Simulation summary

Compound  Case  Method  Remark  Result
clean Ru(0001)  reaction HfCl4 → HfCl3* + Cl* at a full inhibitor layer of diethyl sulfide (bound by Et2S → C2H5S* + C2H5*; 2.5 per nm²), less one molecule per cell,, in-plane cell area 1.57 nm²  optB88-vdW//r2SCAN+rVV10  not checked against measurements  E(adsorbed products) − E(separated reactants) -2.55 eV
the reaction cyclo[C(CH2CH3)CH2CH2CH2CH2]* → cyclo[C(CH2CH3)CH2CH2CH2CH]* + H* on Mo(110)  -  optB88-vdW//rev-vdW-DF2  not checked against measurements  ΔEr (each adsorbed species calculated separately) -0.79 eV
reaction Ti(CH3)(Cp)* → Ti(CH3)* + (Cp)* on Si-terminated C54-TiSi2(111)  -  RPBE//rev-vdW-DF2  this method puts whole depositions too far uphill; the surface itself rearranges  ΔEr (each adsorbed species calculated separately) 0.40 eV
elementary step N(CH3)2* + * → CH3NCH2* + H* on θ-CuAl2(001) with Al termination  -  r2SCAN+rVV10//rev-vdW-DF2  not checked against measurements  ΔEr (each adsorbed species calculated separately) -0.14 eV
SiOCH, modeled as methylated amorphous SiO2 with 2.8 Si-CH3 and 1.4 OH per nm²  reaction O-H* + Ru(tmm)(CO)3 → O-Ru(CO)3(tmm·H)* (Ru(tmm)(CO)3 = tricarbonyl(trimethylenemethane)ruthenium) at a full inhibitor layer of 1,3-dimethylimidazol-2-ylidene (bound by IMe + H* → C5H9N2*; 0.7 per nm²), in-plane cell area 1.45 nm²  optB88-vdW//r2SCAN+rVV10  not checked against measurements; one patch of a glass that a learned potential made; the slab may have a lower form  E(adsorbed products) − E(separated reactants) -0.65 eV
Si3H8(a) + F(a) → SiH3SiH2SiH2(a) + HF(a) on Mo3Si(110) (Si-terminated)  -  optB88-vdW//rev-vdW-DF2  not checked against measurements; an adsorbate has partly split  ΔEr (each adsorbed species calculated separately) 1.10 eV
clean Cu(111)  reaction SiMe2(nBu)(NMe2) → C8H20NSi* + H* (by C-H scission; SiMe2(nBu)(NMe2) = butyl(dimethylamino)dimethylsilane), in-plane cell area 1.48 nm²  optB88-vdW//r2SCAN+rVV10  not checked against measurements  reaction energy with the products still adsorbed and the surface annealed, referenced to the separated reactants -0.48 eV
hydroxylated (001) surface of monoclinic HfO2, bearing 7.6 bridging OH groups per square nanometre  reaction O-H* + O-HfCl3* → (O)2HfCl2* + HCl (later ligand exchange; following O-H* + HfCl4 → O-HfCl3* + HCl; the grafted Hf is bonded to two O and one OH of the surface; one surface proton has also moved), in-plane supercell area 1.06 nm²  r2SCAN+rVV10  not checked against measurements; may be largely strain  reaction energy with products at infinite separation 1.89 eV; surface reaction energy excluding product desorption 1.40 eV; product desorption energy 0.49 eV